Simulation summary

According to DFT-r2SCAN, a neutral Zr antisite on the Ru site in ZrRu₂Sn in P4/mmm (32 atoms per supercell, pure elements as reference) has a formation energy of 2.11 eV. At the DFT-r2SCAN level, SrMoF₆ in R3̄ shows a spin polarization near the Fermi level of 100 % and a highest spin magnetic moment among all atomic sites of 1.296 Bohr magnetons.